Simulation summary

amorphous phase of InGaZnO4 (3 K/ps quench), Ga atom (neighbours O at 1.81, 1.85 and 1.88 Å; nearest metal Ga at 2.55 Å; 1.89 Å from the defect) with the most spin in its sphere at an O vacancy (charge +1; the missing O was bonded to 3 Ga; nearest metals Ga at 1.9 Å, Ga at 1.9 Å, Ga at 2.2 Å, Ga at 2.9 Å and Zn at 3.4 Å) by HSE06 on r²SCAN geometries (remark: not checked against measurements; a learned potential made the glass; this method's Ga and In couplings were 30 to 70% too small in two measured radicals; the isotropic part lacks core polarization; this form is never the stable one in HSE06) → isotropic hyperfine coupling a_iso of gallium-69 1422 MHz, smallest-magnitude principal value of the ⁶⁹Ga hyperfine tensor 1335 MHz, intermediate-magnitude principal value of the ⁶⁹Ga hyperfine tensor 1339 MHz, ⁶⁹Ga hyperfine coupling A_zz (largest-magnitude principal value) 1590 MHz
amorphous Ga-Zn oxide (Ga:Zn = 5:1), Ga atom (neighbours O at 1.81, 1.82, 1.84 and 1.92 Å; nearest metal Ga at 2.95 Å; 2.69 Å from the defect) at an O vacancy holding two H (charge +1; as unbonded H and H on metal; the missing O was bonded to 3 Ga; nearest metals Ga at 1.7 Å, Ga at 2.1 Å, Ga at 2.5 Å, Ga at 3.0 Å and Ga at 3.4 Å) by HSE06 on r²SCAN geometries (remark: a learned potential made the glass; this method's Ga and In couplings were 30 to 70% too small in two measured radicals; the isotropic part lacks core polarization; this form is never the stable one in HSE06) → isotropic hyperfine coupling a_iso of gallium-69 -32.6 MHz, smallest-magnitude principal value of the ⁶⁹Ga hyperfine tensor -31.8 MHz, intermediate-magnitude principal value of the ⁶⁹Ga hyperfine tensor -32.7 MHz, ⁶⁹Ga hyperfine coupling A_zz (largest-magnitude principal value) -33.2 MHz
Ga2O3 in the amorphous state, Ga atom (neighbours O at 1.83, 1.85 and 1.93 Å; nearest metal Ga at 3.07 Å; 1.91 Å from the defect) with the most spin in its sphere at an O vacancy (charge +1; the missing O was bonded to 3 Ga; nearest metals Ga at 1.9 Å, Ga at 2.3 Å, Ga at 2.5 Å, Ga at 2.7 Å and Ga at 2.9 Å) by HSE06 on r²SCAN geometries (remark: not checked against measurements; a learned potential made the glass; the structure isn't a minimum in HSE06; this method's Ga and In couplings were 30 to 70% too small in two measured radicals; the isotropic part lacks core polarization; this form is never the stable one in HSE06) → isotropic hyperfine coupling a_iso of gallium-69 2915 MHz, smallest-magnitude principal value of the ⁶⁹Ga hyperfine tensor 2844 MHz, intermediate-magnitude principal value of the ⁶⁹Ga hyperfine tensor 2845 MHz, ⁶⁹Ga hyperfine coupling A_zz (largest-magnitude principal value) 3056 MHz